DFT results

- gas-phase allyl–chloride exchange CpMo(CO)2(allyl) + Al(CH3)2Cl → CpMo(CO)2Cl + Al(CH2CHCH2)(CH3)2: ωB97X-D3(BJ) Mo-Cl bond length in the first product (bond formed by the reaction) 2.31 Å, Mayer bond order (MBO) of the newly formed Mo–Cl bond in the first product 0.99, Hirshfeld stockholder charge on the first product's molybdenum atom 0.41 e, distance between the newly bonded Al and C atoms in the second product 2.00 Å, BO_Mayer(Al–C) of the new bond in product 2 1.48, Hirshfeld partial charge q(Al) in the second product 0.49 e